DFT results

PBEsol predicts that a neutral C vacancy in Nb2MoCN2 [P3m1] (24-atom cell, from the pure elements) has a defect formation enthalpy ΔHf of 2.8 eV.
r2SCAN predicts that silver on the strontium site (Ag_Sr) in distrontium stannate [P42/ncm] (sublattice concentration 1/8) has a total magnetic moment per cell of 1 μ_B and a maximum spin magnetic moment on a single atom of 0.310 μ_B.